* Ca4BiTe2I (space group I4/mmm), (100) surface plane, film 15.8 angstroms in thickness: HSE06 surface energy γ 0.30 J/m^2
* TiZn3 (space group P63/mmc), (0001) surface, 6.4 Å film: MS0 (remark: doubtful: it includes the strain energy of another functional's geometry) surface energy γ 1.57 J/m^2
* LiLa2O3H (space group Immm), (010) surface, 9.3 Å film: BLYP (remark: doubtful: it includes the strain energy of another functional's geometry) surface energy γ 0.80 J/m^2
* Pt2B (space group Fddd), (010) surface plane, film 10.7 angstroms in thickness: MS1 (remark: doubtful: it includes the strain energy of another functional's geometry) surface energy γ 1.64 J/m^2
* Sc2GeTe (space group R3m), (11-20) surface plane, film 7.9 angstroms in thickness: MS-B86bl (remark: doubtful: it includes the strain energy of another functional's geometry) surface energy γ 1.05 J/m^2
* FrPbBi (space group Imm2), (100) surface, 10.3 Å film: HSE06 surface energy γ 0.12 J/m^2
* ThCd2 (space group P6/mmm), (11-20) surface plane, film 7.5 angstroms in thickness: PBEsol surface energy γ 1.12 J/m^2
* Fe5Ga (space group C2/m), (100) surface plane, film 10.4 angstroms in thickness: HSE06 (remark: doubtful: it includes the strain energy of another functional's geometry) surface energy γ 2.09 J/m^2
* CaMnFeSi2 (space group I-4m2), (100) surface plane, film 5.8 angstroms in thickness: MACE-MPA-0 (machine-learned potential) surface energy γ 1.53 J/m^2
* La2Pd6In (space group P-3m1), (10-11) surface plane, film 11.6 angstroms in thickness: PET-MAD-S 1.6 (machine-learned potential) surface energy γ 1.13 J/m^2
* Y3IrNi2Al3 (space group P-62m), (10-10) surface, 6.0 Å film: PBEsol surface energy γ 1.58 J/m^2
* Ag2HgSI2 (space group Cmc21), (100) surface plane, film 20.3 angstroms in thickness: vdW-DF3-opt2 (remark: doubtful: it includes the strain energy of another functional's geometry) surface energy γ 0.24 J/m^2
* V4AuSiC2 (space group P-6m2), (11-20) surface plane, film 7.3 angstroms in thickness: vdW-DF-C09 (remark: doubtful: it includes the strain energy of another functional's geometry) surface energy γ 3.22 J/m^2
* CoNi2 (space group I41/amd), (001) surface plane, film 10.3 angstroms in thickness: PBEsol surface energy γ 2.92 J/m^2
* HfCo6Si6 (space group P6/mmm), (10-11) surface plane, film 7.3 angstroms in thickness: PET-OMat-S (machine-learned potential) surface energy γ 1.98 J/m^2
* La8PtAu2 (space group C2/m), (110) surface plane, film 15.0 angstroms in thickness: PBEsol surface energy γ 0.93 J/m^2
* MgNi4Ga3 (space group R-3m), (10-10) surface, 3.6 Å film: PBEsol surface energy γ 1.69 J/m^2
* W4AlSe8 (space group F-43m), (001) surface plane, film 10.1 angstroms in thickness: HSE06 (remark: doubtful: it includes the strain energy of another functional's geometry) surface energy γ 0.29 J/m^2
* Y5AsSb4 (space group I4/mmm), (100) surface, 6.4 Å film: r2SCAN surface energy γ 1.24 J/m^2
* Ba6PN2 (space group C2/m), (010) surface plane, film 4.1 angstroms in thickness: r2SCAN surface energy γ 0.25 J/m^2
* Ti5Rh4Pt (space group P4/mmm), (101) surface plane, film 8.6 angstroms in thickness: PET-OMat-S (machine-learned potential) surface energy γ 2.10 J/m^2
* thallium nitrite (TlNO2) (space group P3121), (10-10) surface plane, film 11.1 angstroms in thickness: MACE-MPA-0 (machine-learned potential) surface energy γ 0.08 J/m^2
* SrCaZn2Sn2 (space group P3m1), (11-20) surface, 4.7 Å film: HSE06 (remark: doubtful: it includes the strain energy of another functional's geometry) surface energy γ 0.82 J/m^2
* SrMg2Rh (space group Cmcm), (001) surface plane, film 16.0 angstroms in thickness: LDA (remark: doubtful: it includes the strain energy of another functional's geometry) surface energy γ 0.83 J/m^2